r2SCAN-D4//ωB97X-D3(BJ) predicts that the gas-phase reaction of CpNi(η³-C3H5) with SiH(CH3)3 to give CpNiH and Si(CH2CHCH2)(CH3)3 (remark: not checked against measurements; the saddle lies below the separated products; part of the path wasn't followed, so the barrier may be higher) has an activation enthalpy at 298 K relative to the separated reactants on the singlet surface of 114.4 kJ/mol.
r2SCAN-D4//ωB97X-D3(BJ) predicts that the reaction of Ta(CH3)3(OH)Cl with H2O to form Ta(CH3)3(OH)2 and HCl in the gas phase (remark: the same calculation in ωB97M-V missed its lab check on activation energies) has an activation enthalpy at 298 K relative to the separated reactants on the singlet surface of 17.5 kJ/mol.
ωB97M-V//ωB97X-D3(BJ) gives the bimolecular oxidative-addition reaction between RhH(CO)3(g) and HBr(g) producing RhH2Br(CO)3(g) (remark: this method missed its lab check on activation energies) an activation enthalpy at 298 K relative to the separated reactants on the singlet surface of 14.6 kJ/mol.
PW6B95-D3(BJ)//ωB97X-D3(BJ) predicts that the vapor-phase conversion of WOF4 and SiH2I2 into WOF3I and SiH2FI by exchange of ligands (remark: not checked against measurements) has an activation enthalpy at 298 K relative to the separated reactants on the singlet surface of 41.9 kJ/mol.
CCSD(T)//ωB97X-D3(BJ) gives SiH3N(CH3)2(g) + CH3CH2OH(g) → SiH2(N(CH3)2)(OCH2CH3)(g) + H2(g) (remark: the same calculation in ωB97M-V missed its lab check on activation energies) an activation enthalpy at 298 K relative to the separated reactants on the singlet surface of 112.5 kJ/mol.
r2SCAN-D4//ωB97X-D3(BJ) predicts that the gas-phase abstraction Rh(EtCp)(chd) + Br → Rh(cyclo[C(CHCH3)CHCHCHCH])(chd) + HBr (chd: 1,3-cyclohexadiene) (remark: the same calculation in ωB97M-V missed its lab check on activation energies; the saddle lies below the separated products) has a doublet TS enthalpy relative to isolated reactants (T = 298 K) of -62.4 kJ/mol.
PW6B95-D3(BJ)//ωB97X-D3(BJ) gives the reaction of BBr3 with (CH3)2NNH2 to form BBr2NHN(CH3)2 and HBr in the gas phase (remark: the same calculation in ωB97M-V missed its lab check on activation energies) an activation enthalpy at 298 K relative to the separated reactants on the singlet surface of -5.7 kJ/mol.
PW6B95-D3(BJ)//ωB97X-D3(BJ) predicts that the vapor-phase conversion of MoBr4 and SiH(CH3)3 into MoHBr3 and SiBr(CH3)3 by exchange of ligands (remark: not checked against measurements) has a ΔH‡(298 K) relative to separated reactants on the triplet surface of 58.3 kJ/mol.